{"formula": "rhombohedral NiRuSi₄", "sg": "R3̄m", "case": "at 12 GPa", "xc": "DFT-PBE", "volume [Å³ per atom]": 13.4}
{"formula": "trigonal TiHfSe₂Te₂", "sg": "P3m1", "case": "-1% biaxial strain in the (0001) plane", "xc": "r2SCAN+D3(BJ)", "volume [Å³ per atom]": 25.8}
{"formula": "cubic perovskite CaHfO3", "sg": "Pm-3m", "xc": "DFT (r2SCAN)", "remark": "doubtful", "hole mass (harmonic mean over directions) [m_e]": 1.253}
{"formula": "monoclinic Ru₆NbTa₅", "sg": "C2/m", "case": "at 4 GPa", "xc": "WC", "calculated band gap [eV]": 0.00}
{"formula": "WN", "sg": "P63mc", "xc": "RPBE", "density of states within about 0.2 eV of the Fermi level [states/eV per atom]": 0.670, "mean Fermi velocity [10⁵ m/s]": 4.041}
{"formula": "Sb2S2Te", "sg": "I4/mmm", "xc": "DFT-PBEsol", "remark": "without LO-TO splitting", "highest zone-center phonon [cm⁻¹]": 291}
{"formula": "vacancy-ordered double perovskite caesium hafnium iodide", "case": "+3% biaxial strain in the (110) plane, other dimensions held", "xc": "DFT-PBEsol", "energy relative to the unstrained cell [meV/atom]": 5.339, "mean in-plane stress, positive in tension [GPa]": 0.596}
{"formula": "orthorhombic tantala (Ta₂O₅)", "sg": "Cmmm", "case": "at 7.5 GPa", "xc": "DFT-PBE", "lowest optical phonon at the zone centre (negative if imaginary) [cm⁻¹]": -33.16}
{"formula": "rhombohedral perovskite BiAlO₃", "xc": "DFT-PBEsol", "hole mass (harmonic mean over directions) [m_e]": 1.886}
{"formula": "TiVO4", "sg": "I-4m2", "case": "-2.4% biaxial strain in the (110) plane", "xc": "PET-OMat-S (machine-learned potential)", "volume [Å³ per atom]": 11.3}
{"formula": "hexagonal Ge₃Si", "sg": "P6₃mc", "xc": "GFN1-xTB (tight binding)", "calculated smallest direct gap [eV]": 0.437}
{"formula": "tetragonal CuPtTa₂", "sg": "P4/mmm", "xc": "SevenNet-l3i5 (machine-learned potential)", "formation energy [eV per atom]": -0.19}